1. a-SiO2 slab with 4.1 surface OH per nm², reaction O-H* + MoCl5 → O-MoCl4* + HCl at a full inhibitor layer of CF3COOH (bound by CF3COOH + OH* → C2O2F3* + H2O; 3.4 per nm²), less one molecule per cell,, 1.45 nm² surface unit cell, gas-phase pressure of 10 Pa: transition-state theory on HSE06-D3(BJ)//r²SCAN+rVV10 (remark: not checked against measurements; one patch of a glass that a learned potential made; the slab has a lower form; with estimated vibrations) Arrhenius activation energy E_a with the adsorbed state as initial state, T = 400 °C 1.04 eV, log10 of the first-order rate constant for reaction of the adsorbed species, in s⁻¹, at 400 °C 4.0, log10(k_−1/s⁻¹) for the reverse step at 400 °C 8.6, lg of the reactive collision probability at the surface at 400 °C -7.8